Calculated properties

CuInTeS [Cc] by r²SCAN+rVV10 → electron density of states mass 0.084 m_e, effective density of conduction states at 300 K 6.1e+17 per cm³, distance to the next conduction band 1.28 eV, hole mass 0.86 m_e, hole density of states mass 1.7 m_e, effective density of valence states at 300 K 5.4e+19 per cm³
Li₃Cr₂TiSe₆ [C2/m] by DFT (r2SCAN) → electron density of states mass 3.9 m_e, effective density of conduction states at 300 K 1.9e+20 per cm³, distance to the next conduction band of its spin 0.02 eV, distance to the conduction bottom of the other spin 0.25 eV, hole mass 3.5 m_e, hole density of states mass 5.9 m_e